{"compound": "HfWMn4", "space_group": "F-43m", "system": "uniaxial strain ∥ [111]: +3%", "method": "DFT-PBEsol", "remark": "doubtful: the average over energy may be far from the value at the Fermi level itself, and can even change the other way", "density of states within about 0.2 eV of the Fermi level [states/eV per atom]": 1.622}
{"compound": "Sr2CoO2Cl2", "space_group": "I4/mmm", "method": "optB88-vdW", "density of states within about 0.2 eV of the Fermi level [states/eV per atom]": 0.476, "spin polarisation near the Fermi level [%]": -81.23, "largest spin moment on one atom [μB]": 2.001}
{"compound": "Rh2Co", "space_group": "C2/m", "system": "uniaxial strain ∥ [010]: -1.5%", "method": "DFT-PBEsol", "density of states within about 0.2 eV of the Fermi level [states/eV per atom]": 1.390, "spin polarisation near the Fermi level [%]": 11.11, "largest spin moment on one atom [μB]": 1.851, "energy relative to the unstrained cell [meV/atom]": 3.484, "uniaxial stress, positive in tension [GPa]": -5.863}
{"compound": "PbHgSTe", "space_group": "I-4m2", "method": "hybrid DFT (HSE06)", "density of states within about 0.2 eV of the Fermi level [states/eV per atom]": 0.170}
{"compound": "Mn3CoPtNi", "space_group": "P4mm", "method": "WC", "density of states within about 0.2 eV of the Fermi level [states/eV per atom]": 0.645, "spin polarisation near the Fermi level [%]": 21.14, "largest spin moment on one atom [μB]": 3.573}
{"compound": "GdCr2Ge2", "space_group": "I4/mmm", "system": "constrained to the NpCr2Ge2 lattice", "method": "hybrid DFT (HSE06)", "density of states within about 0.2 eV of the Fermi level [states/eV per atom]": 0.259, "spin polarisation near the Fermi level [%]": -15.37, "largest spin moment on one atom [μB]": 7.102}
{"compound": "vanadium monosulfide (VS)", "space_group": "I4_1md", "system": "constrained to the NbS lattice", "method": "DFT-PBEsol", "density of states within about 0.2 eV of the Fermi level [states/eV per atom]": 1.102, "mean Fermi velocity [10⁵ m/s]": 2.239, "shear modulus (Hill average) [GPa]": 67.21, "Young's modulus (Hill average) [GPa]": 158.4, "elastic constant C11 [GPa]": 191.7, "elastic constant C12 [GPa]": 24.43}
{"compound": "moncheite (platinum ditelluride)", "system": "biaxially strained by +2% in the (0001) plane", "method": "hybrid DFT (HSE06)", "density of states within about 0.2 eV of the Fermi level [states/eV per atom]": 0.302, "mean Fermi velocity [10⁵ m/s]": 5.685, "energy relative to the unstrained cell [meV/atom]": 10.64, "mean in-plane stress, positive in tension [GPa]": 3.441}
{"compound": "Ir2AgCu3Al2", "space_group": "R3m", "system": "biaxially strained by +2% in the (0001) plane", "method": "DFT (r2SCAN)", "density of states within about 0.2 eV of the Fermi level [states/eV per atom]": 0.397, "energy relative to the unstrained cell [meV/atom]": 11.93, "mean in-plane stress, positive in tension [GPa]": 7.221}
{"compound": "TaNi6Ga", "space_group": "P4/mmm", "method": "DFT-PBEsol", "density of states within about 0.2 eV of the Fermi level [states/eV per atom]": 0.211}
{"compound": "PdNiGe2", "space_group": "P21/m", "system": "at 3 GPa", "method": "DFT (LDA)", "density of states within about 0.2 eV of the Fermi level [states/eV per atom]": 0.335}
{"compound": "ZnZr4In5", "space_group": "P4/mmm", "system": "constrained to the MgZr4In5 lattice", "method": "DFT (LDA)", "density of states within about 0.2 eV of the Fermi level [states/eV per atom]": 0.625}
{"compound": "zirconium nitride (ZrN)", "space_group": "P6_3/mmc", "method": "DFT (r2SCAN)", "remark": "doubtful: the k-mesh, or the interpolation on it, may be too coarse", "density of states within about 0.2 eV of the Fermi level [states/eV per atom]": 0.270, "mean Fermi velocity [10⁵ m/s]": 4.861}
{"compound": "MoAgCl6", "space_group": "R-3", "system": "+2% uniaxial strain along [1-100], other dimensions held", "method": "DFT-PBEsol", "density of states within about 0.2 eV of the Fermi level [states/eV per atom]": 0.575, "spin polarisation near the Fermi level [%]": 97.37, "largest spin moment on one atom [μB]": 0.742, "energy relative to the unstrained cell [meV/atom]": 1.042, "uniaxial stress, positive in tension [GPa]": 0.654}
{"compound": "Pd2Se3", "space_group": "R-3m", "system": "external pressure of 3 GPa", "method": "hybrid DFT (HSE06)", "density of states within about 0.2 eV of the Fermi level [states/eV per atom]": 0.421}
{"compound": "Ti6Ge2Pt", "space_group": "P-62m", "method": "DFT (r2SCAN)", "density of states within about 0.2 eV of the Fermi level [states/eV per atom]": 0.886, "shear modulus (Hill average) [GPa]": 67.19, "Young's modulus (Hill average) [GPa]": 174.6, "elastic constant C11 [GPa]": 244.1, "elastic constant C12 [GPa]": 99.19, "elastic constant C13 [GPa]": 118.2}